Calculated properties

PtCd2Ag2 [Cm]; AM05 (remark: doubtful: it includes the strain energy of another functional's geometry); E_f -0.12 eV/atom
InBi2Sb3Te9 [P3m1, #156], neutral F interstitial, 45-atom supercell; r²SCAN+rVV10 (remark: doubtful: the moment doesn't fit the electron count, so bands are partly filled on this k-mesh); calculated widest gap in the density of states around EF 0.256 eV; calculated energy separation between the highest filled and lowest empty states 0.000 eV